DFT results

Compound	Symmetry	Case	Theory	Remark	Result
W₂Mo₃Se₁₀	-	P incorporated on the Se sublattice (site 2 of 5) in a sheet, site fraction 1/20	DFT-PBEsol	-	net spin magnetic moment per cell 0.981 μ_B
trigonal Hf₃S₄Se₂	P31m	neutral S vacancy (site 1 of 2), pure-element reservoirs, 27-atom supercell	rev-vdW-DF2	doubtful: it includes the strain energy of another functional's geometry	formation energy E_f 4.29 eV
BaZn2InSn	P4/nmm	(100) surface, 7.0 Å film	DFT-HSE06	-	electronic density of states near the Fermi level (within about 0.2 eV) 0.378 states/eV per atom
tetragonal LaPdSb₂	P4/nmm	(100)-oriented surface, film thickness 8.9 Å	PET-OMAD-S (machine-learned potential)	-	E_surf 0.71 J/m²
tetragonal Ti₂Ta₅Nb	I4/mmm	neutral Ta antisite on the Nb site, supercell size: 32 atoms	DFT-r2SCAN	-	mean outward relaxation of the nearest neighbours around the defect 0.015 Å; largest atomic shift in the host crystal 0.032 Å
MnNiF6	R-3	(11-20) surface, 4.9 Å film	DFT-PBEsol	-	E_surf 0.87 J/m²
trigonal TiNbMo	P3m1	(112̄0)-oriented surface, film thickness 4.5 Å	DFT-r2SCAN	-	electronic density of states near the Fermi level (within about 0.2 eV) 1.436 states/eV per atom
tetragonal Ba₂VO₄	I4/mmm	(001)-oriented surface, film thickness 19.9 Å	DFT-r2SCAN	-	largest local magnetic moment (spin contribution) 0.977 μ_B
HfCuZn	P-6m2	(11-20) surface, 6.4 Å film	DFT-PBEsol	-	E_surf 1.97 J/m²
monoclinic Y₂Ni₈InSnAl₄	C2/m	-	DFT-HSE06	-	enthalpy of formation -0.45 eV per atom
orthorhombic Sr₃MgIn	Cmcm	(001)-oriented surface, film thickness 8.7 Å	DFT (LDA)	-	WF 2.07 eV
orthorhombic TiMo₃S₆Se₂	Pmm2	neutral Mo vacancy (next to 6 S), supercell size: 24 atoms	r2SCAN+D3(BJ)	doubtful: the cell, or its vacuum, may be too small for this result	mean outward relaxation of the nearest neighbours around the defect 0.114 Å; largest atomic shift in the host crystal 0.653 Å
rhombohedral Sc₄Ag₂ZnAl	R3̄m	neutral Al antisite on the Sc site (8-fold site), pure-element reservoirs, 32-atom supercell	DFT-PBEsol	-	formation energy E_f 0.39 eV
mitrofanovite Pt3Te4	R-3m	Pd substituting for Pt (next to 6 Te), 8.33% Pd	r2SCAN+D3(BJ)	-	unit-cell parameter a 3.993 Å; c-axis length 35.79 Å; mean distance between the dopant and its 6 nearest neighbours 2.694 Å; change in average atomic volume -0.047 %
monoclinic K₂NaInI₄	P2/m	neutral I antisite on the In site, supercell size: 32 atoms	DD-RSH-CAM	-	calculated E_gap (HOMO-LUMO) 2.647 eV
triclinic SnGe₃Se₄S₄	P1	-	TM	-	harmonic average of the effective mass of holes over crystal directions 0.565 m_e
tetragonal YSc₂ZrSb₂	I4mm	W incorporated on the Zr sublattice, site fraction 1/5	DFT-r2SCAN	-	electronic density of states near the Fermi level (within about 0.4 eV) 0.882 states/eV per atom
orthorhombic Co₂Si	Pnma	Ge incorporated on the Co sublattice (site 1 of 2), site fraction 1/16	DFT-PBEsol	-	substitutional energy 1.04 eV
orthorhombic ZrIrSi	Pnma	-	DFT-r2SCAN	-	Θ_D (elastic) 438.7 K
monoclinic RbEuS₂O₈	C2/c	-	DFT-HSE06	-	calculated width of the largest electronic gap close to E_F 3.727 eV; calculated E_gap (HOMO-LUMO) 2.924 eV; largest local magnetic moment (spin contribution) 5.979 μ_B
monoclinic Ni₂ZnSnPb₃	Cm	-	DFT (LDA)	doubtful: it includes the strain energy of another functional's geometry	mixing enthalpy with respect to R3̄m Ni₂ZnSn₄ and R3̄m Ni₂ZnPb₄ -1.699 meV per atom
monoclinic CoNiCu₄	Cm	(010)-oriented surface, film thickness 4.9 Å	EAM (force field)	-	E_surf 1.83 J/m²
hexagonal Mg₃ZnAl₃Ge₂	P6̄2m	(101̄0)-oriented surface, film thickness 17.5 Å	DFT (LDA)	-	electronic density of states near the Fermi level (within about 0.2 eV) 0.296 states/eV per atom
monoclinic IrBi₂	C2/m	(001)-oriented surface, film thickness 11.4 Å	DFT-HSE06	-	electronic density of states near the Fermi level (within about 0.2 eV) 0.392 states/eV per atom
perovskite ZnGeO₃	Pnma	Mo incorporated on the Ge sublattice, site fraction 1/8	r2SCAN+D3(BJ)-ATM	-	net spin magnetic moment per cell 2 μ_B; largest local magnetic moment (spin contribution) 1.201 μ_B
monoclinic HfPt₂S₃Se₃	Cm	-	rVV10	-	enthalpy of formation -0.71 eV per atom
hexagonal TiCuAl	P6̄m2	(112̄0)-oriented surface, film thickness 8.4 Å	DFT-HSE06	doubtful: it includes the strain energy of another functional's geometry	E_surf 1.96 J/m²
monoclinic MoRu	C2	(100)-oriented surface, film thickness 3.5 Å	DFT-r2SCAN	-	E_surf 2.79 J/m²
Cu3Sn	P63/mmc	(11-20) surface, 11.0 Å film	DFT-HSE06	-	electronic density of states near the Fermi level (within about 0.2 eV) 0.308 states/eV per atom
hexagonal HfN	P6₃/mmc	(101̄0)-oriented surface, film thickness 8.1 Å	DFT-PBEsol	-	E_surf 2.38 J/m²
cubic SrCaY₄O₈	F4̄3m	-	DFT-r2SCAN	-	conduction-band effective mass 0.46 m_e
tetragonal V₈Pt	I4/mmm	(101)-oriented surface, film thickness 5.7 Å	DFT-PBEsol	-	electronic density of states near the Fermi level (within about 0.2 eV) 1.424 states/eV per atom